Relaxed structures from a DFT study of Al on Hf's site next to S on O's site in HfO2 (P21/c); on the O site with 3 Hf at a mean 2.08 Å

They can include metastable forms, forms that only their symmetry keeps from distorting, and reference structures, such as a clean host or a free molecule. Many lattices were held, and may come from another functional. Learned potentials proposed many of the starting structures, and made any amorphous part.

A supercell with the defect (1 Al, 47 Hf, 95 O and 1 S atoms, net moment 1 μB), relaxed in HSE06:
144
Lattice="-4.2489 10.3633 -5.2169 4.2489 10.3633 5.2169 11.0918 -5.1816 -5.2374" pbc="T T T"
Al 7.826 4.773 -8.706
O 5.956 6.567 -7.828
O 6.665 3.824 -7.706
O 6.676 9.068 -7.745
O 8.478 0.9 -7.058
O 8.403 5.877 -7.032
O 3.304 6.01 -7
O 8.485 11.236 -7.037
Hf 5.092 10.126 -6.771
Hf 5.068 5.004 -6.746
Hf 7.271 7.53 -6.382
Hf 7.297 2.352 -6.275
Hf 2.195 7.563 -6.314
O 9.035 8.592 -6.109
O 8.976 -1.657 -6.017
O 3.903 3.453 -6.01
O 9.01 3.466 -5.989
O 3.909 8.632 -6.022
O -1.208 8.66 -5.997
O 10.726 -3.745 -5.586
O 10.847 1.277 -5.353
O 10.849 6.424 -5.361
O 5.743 11.615 -5.355
O 5.738 1.239 -5.334
O 0.636 6.434 -5.349
O 5.723 6.425 -5.287
O 0.612 11.639 -5.32
O 10.85 11.639 -5.347
O 6.213 3.916 -5.106
O 1.106 9.115 -5.109
O 6.228 9.084 -5.143
O 8.049 6.871 -4.486
O 8.053 1.698 -4.416
O 2.927 6.908 -4.404
O 2.926 12.093 -4.425
O 8.043 12.08 -4.444
Hf 9.743 7.973 -4.18
Hf 4.655 13.172 -4.153
Hf 9.834 -2.442 -4.146
Hf 4.65 2.793 -4.143
Hf 9.765 2.804 -4.135
Hf -0.432 7.945 -4.148
Hf 4.659 7.976 -4.142
Hf -0.335 13.233 -4.104
Hf 9.74 13.178 -4.146
S -2.602 12.074 -3.836
Hf 6.892 0.18 -3.694
Hf 11.993 0.219 -3.725
Hf 1.77 5.394 -3.71
Hf 6.868 5.394 -3.7
Hf 11.986 5.403 -3.709
Hf 1.776 10.573 -3.699
Hf 6.868 10.572 -3.727
Hf 11.971 10.579 -3.715
Hf 6.877 15.767 -3.709
O 8.583 9.48 -3.452
O 8.6 -0.904 -3.416
O 3.455 4.274 -3.383
O 8.582 4.302 -3.411
O 3.487 9.499 -3.427
O 3.481 14.687 -3.432
O 8.574 14.655 -3.396
O -1.638 9.313 -3.312
O 10.404 6.52 -2.756
O 5.307 11.689 -2.755
O 5.311 1.323 -2.723
O 10.432 1.341 -2.737
O 0.211 6.504 -2.73
O 5.288 6.5 -2.705
O 0.204 11.698 -2.717
O 10.408 11.701 -2.733
O 5.301 16.885 -2.746
O 5.78 -1.334 -2.5
O 5.776 3.838 -2.499
O 0.649 3.855 -2.541
O 10.905 3.854 -2.516
O 0.702 9.025 -2.494
O 5.789 9.02 -2.516
O 10.888 9.033 -2.521
O 0.707 14.222 -2.504
O 5.776 14.199 -2.518
O 2.476 0.891 -1.774
O 7.622 0.858 -1.815
O 2.493 6.018 -1.793
O 7.619 6.069 -1.829
O 12.706 6.057 -1.845
O 2.507 11.232 -1.812
O 7.616 11.233 -1.844
O 2.521 16.452 -1.826
Hf 9.326 10.141 -1.552
Hf 4.229 15.334 -1.552
Hf 4.201 -0.202 -1.523
Hf 4.205 4.944 -1.513
Hf -0.926 4.978 -1.519
Hf 9.336 4.977 -1.543
Hf -0.851 10.092 -1.5
Hf 4.224 10.149 -1.54
Hf -0.904 15.338 -1.529
Hf 1.248 2.422 -1.206
Hf 6.459 2.364 -1.108
Hf 11.559 2.379 -1.105
Hf 1.345 7.545 -1.082
Hf 6.431 7.554 -1.095
Hf 11.565 7.572 -1.093
Hf 1.326 12.731 -1.086
Hf 6.45 12.735 -1.107
Hf 1.332 17.933 -1.07
O 8.165 3.46 -0.822
O 13.293 3.474 -0.811
O 3.058 8.636 -0.811
O 8.142 8.659 -0.812
O 3.034 13.84 -0.827
O 3.025 3.407 -0.734
O 4.88 11.623 -0.157
O 4.867 6.437 -0.106
O 9.983 6.445 -0.132
O 5.387 3.947 0.099
O 10.473 3.929 0.093
O 0.257 3.977 0.067
O 0.247 9.101 0.11
O 5.353 9.109 0.115
O 10.456 9.102 0.1
O 0.223 14.291 0.099
O 5.353 14.293 0.089
O 0.258 19.542 0.225
O 2.062 6.93 0.811
O 7.187 6.914 0.781
O 12.304 6.887 0.779
O 2.062 12.088 0.781
O 7.184 12.065 0.789
O 2.086 17.228 0.776
Hf 3.772 13.183 1.038
Hf 3.781 8.003 1.097
Hf 8.902 7.997 1.07
Hf 6.027 5.437 1.524
Hf 6.009 10.575 1.508
O 2.686 4.387 1.769
O 2.619 9.514 1.805
O 7.718 9.49 1.824
O 2.593 14.666 1.806
O 4.458 11.707 2.403
O 4.454 6.536 2.507
O 4.915 9.049 2.754
Hf 3.355 10.19 3.712
